DFT results

Task: estimate the DFT (PBE) result for the (11-20) surface of CdS (P63/mmc) (7.6 Å film).
Answer: surface energy σ 0.19 J m⁻²

Task: estimate the DFT (LDA) result for Sb substituting for Ti in a sheet of TiTe2 (14.3% Sb).
Answer: thickness between the outermost atoms 3.497 Å, mean dopant–neighbour distance over the 6 closest atoms 2.951 Å and ΔA_atom/A_atom 5.375 %

Task: estimate the DFT (PBEsol) result for NbVO₅ (Cm, #8).
Answer: length of lattice vector a 12.25 Å, unit-cell parameter b 3.699 Å, unit-cell parameter c 4.009 Å, ρ 4.092 g cm⁻³, average nearest-neighbor distance 1.758 Å and lattice parameter β (conventional cell) 90.81 deg

Q: What does PBEsol+U give for BaSrHf₂O₆ (Cmmm, #65)?
A: The incompressibility is 162 GPa.

Q: What does DFT (LDA) give for CaZn5 (P6/mmm) (remark: doubtful)?
A: The DOS within ~0.4 eV of E_F is 0.343 states/eV per atom.

Task: estimate the SevenNet-l3i5 (machine-learned potential) result for ordered Sn₀.₅Si₀.₅O₂ (C222₁, #20).
Answer: incompressibility 8 GPa

Task: estimate the DFT (r2SCAN) result for a (110) slab of PbSnO₃ (Cmcm, #63) (6.2 Å slab).
Answer: surface energy σ 0.86 J m⁻²

Task: estimate the DFT (r2SCAN) result for Sn₄Cu₃Au (P3̄m1, #164).
Answer: DOS within ~0.4 eV of E_F 0.341 states/eV per atom

Q: What does DFT (PBEsol) give for a (001) slab of Cd (I4/mmm, #139) (4.3 Å slab)?
A: The surface energy σ is 0.83 J m⁻².
In experiments on Cd (phase not stated), the mean surface energy is 0.675 J/m² (563 to 573 K).

Q: What does PBE+D3(BJ) give for a two-dimensional structure of Hf₂SSeTe₂ (Pm, #6) (1L)?
A: The cleaving energy is 0.44 J m⁻².

Q: What does WC give for a (110) slab of chalcopyrite CuInS₂ (I4̄2d, #122) (7.9 Å slab)?
A: The electron affinity is 4.39 eV.
Experimentally, CuInS2 (chalcopyrite, I-42d) has an electron affinity of 4.04 eV.

Task: estimate the optB88-vdW result for rock-salt ZnO.
Answer: v_L (polycrystal) 6.950 km s⁻¹, speed of sound (shear waves, polycrystal) 3.684 km s⁻¹ and elastic Debye temperature θ_D 570.0 K
Experimentally, ZnO (P63mc) has a transverse speed of sound of 2.84 km/s (293 K) and a Debye temperature of 416 K. Experimentally, ZnO (hexagonal, point group 6mm, P63mc) has a longitudinal speed of sound of 6400 m/s (single crystal, extensional mode).

Task: estimate the rev-vdW-DF2 result for a neutral Cu interstitial in WMoS4 (P-6m2) (24-atom cell).
Answer: maximum host-atom displacement 0.181 Å

Task: estimate the mBJ result for CdZn₃S₂Se₂ (P3m1, #156).
Answer: theoretical largest eigenvalue gap in the neighborhood of the Fermi level 2.139 eV and theoretical HOMO-LUMO gap 2.139 eV

Task: estimate the SevenNet-0 (machine-learned potential) result for Pb3HfZrTiO9 (P3m1).
Answer: average volume per atom 14.2 Å3/atom

Task: estimate the r2SCAN+D3(BJ)-ATM+SOC result for HfZrTi₂Si₈ (Amm2, #38).
Answer: DOS within ~0.4 eV of E_F 0.247 states/eV per atom

Q: What does bond-order (force field) give for ordered CdTe₀.₃₇₅Se₀.₆₂₅ (Cm, #8)?
A: The average volume per atom is 29.8 Å3/atom.

Task: estimate the DFT (PBE) result for a (100) slab of TiNiGe (Pnma, #62) (6.2 Å slab).
Answer: vacuum work function 2.64 eV

Task: estimate the PBE+D3(BJ) result for SnP₂O₆ (R3, #146).
Answer: length of lattice vector a 5.133 Å and unit-cell parameter c 16.66 Å

Q: What does rSCAN give for a Sn dopant on an Al site in LiAlS₂ (R3m, #160) (1 in every 7 substituted) (remark: doubtful: it includes the strain energy of another functional's geometry)?
A: The substitution energy is 2.51 eV.

Q: What does DFT (LDA) give for the (100) surface of Sc2S2Se (I-4m2) (7.5 Å film)?
A: The surface energy σ is 0.58 J m⁻².

Task: estimate the DFT (PBEsol) result for a (010) slab of Cd₃ZnSSe₃ (Cm, #8) (6.2 Å slab).
Answer: average nearest-neighbor distance 2.460 Å, vertical distance between the film's topmost and bottommost nuclei 4.703 Å and minimum interatomic distance 2.318 Å

Task: estimate the PBEsol+D3(BJ) result for a (100) slab of Ga₃As₂Bi (I4̄m2, #119) (8.5 Å slab) (remark: doubtful: it includes the strain energy of another functional's geometry).
Answer: surface energy σ 0.79 J m⁻²

Task: estimate the PBE+D3(BJ) result for Mg substituting for Li in LiC (Immm) (under -1.5% of biaxial strain in the (100) plane, 12.5% Mg).
Answer: theoretical largest eigenvalue gap in the neighborhood of the Fermi level 2.913 eV and theoretical HOMO-LUMO gap 0.000 eV

Task: estimate the DFT (r2SCAN) result for a two-dimensional structure of Hf₃Se₅S.
Answer: length of lattice vector a 6.485 Å and thickness between the outermost atoms 3.122 Å

Task: estimate the DFT (PBEsol) result for a (010) slab of ordered NbAs₀.₅P₀.₅ (Imm2, #44) (3.4 Å slab) (remark: doubtful: it includes the strain energy of another functional's geometry).
Answer: surface energy σ 2.11 J m⁻²

Task: estimate the PBE+D3(BJ) result for neutral antisite Hf on the Ti sublattice (site 1 of 2) in HfTi₂ZrS₈ (P2/m, #10) (supercell of 24 atoms).
Answer: average nearest-neighbor outward relaxation at the defect site 0.075 Å and maximum host-atom displacement 0.078 Å

Q: What does MACE-MPA-0 (machine-learned potential) give for a neutral Cl-site vacancy (site 4 of 4) in Nb₃Cl₈ (P3̄m1, #164) (44-atom cell, Cl-rich growth conditions) (remark: doubtful: it includes the strain energy of another functional's geometry)?
A: The E_form is 3.29 eV.

Task: estimate the DFT (LDA) result for the (11-20) surface of ThPb (R-3m) (8.7 Å film).
Answer: DOS within ~0.2 eV of E_F 0.844 states/eV per atom

Q: What does DFT (PBEsol) give for a (111) slab of VZn₃ (Pm3̄m, #221) (4.3 Å slab)?
A: The DOS within ~0.2 eV of E_F is 1.161 states/eV per atom.

Task: estimate the SevenNet-0 (machine-learned potential) result for Rh₃Co₂Ru₇ (P6̄2m, #189).
Answer: G_H 46.28 GPa, E_VRH 129.7 GPa, highest Gamma-point phonon wavenumber of the calculated cell 238.4 cm-1, excess enthalpy over a mechanical mixture of P6̄m2 RhCo₃ and P6̄m2 RhRu₃ 54.83 meV per atom, Voigt-Reuss-Hill Poisson ratio ν_VRH 0.401 and v_L (polycrystal) 4.936 km s⁻¹

Q: What does PET-MAD-S 1.6 (machine-learned potential) give for a (110) slab of B2 HfRu (6.8 Å slab)?
A: The surface energy σ is 2.68 J m⁻².